Calculated properties

Compound  Symmetry  Theory  Result
Ba2 H2 I3 Na1  Imm2  r2SCAN  formation enthalpy -1.37 eV atom⁻¹
LiPtAl2  Fm-3m  PBEsol with the coupling to phonons  Sommerfeld coefficient 2.97 mJ/(mol K²)